Computed values

cobalt disilicide [Fm-3m], randomly placed Pd atoms on Co sites, 2.9 per 100 lattice sites, or 9% of the Co sites by DFT (PBEsol) → typical distance from Pd to the nearest Pd 3.83 Å, typical distance from Pd to the nearest Co 3.77 Å, typical distance from Pd to the nearest Si 2.42 Å, typical distance from Co to the nearest Co 3.75 Å, typical distance from Co to the nearest Si 2.28 Å, typical distance from Si to the nearest Si 2.60 Å